Simulation summary

crystal; symmetry; case; theory; remark; ²⁹Si HFC Axx (principal value of smallest magnitude) [MHz]; median-magnitude eigenvalue of A(²⁹Si) [MHz]; ²⁹Si principal hyperfine coupling constant of largest magnitude [MHz]
diamond cubic Si; Fd3̄m; titanium interstitial defect, charge +2, spin 1, about C3v symmetry, nucleus: Si with 4 Si at 2.36 to 2.47 Å and 1 Ti at 2.74 Å, 2.74 Å from the atom with the most spin, mean of 3 alike; HSE; the isotropic part lacks core polarization; 2.17; 6.38; 6.72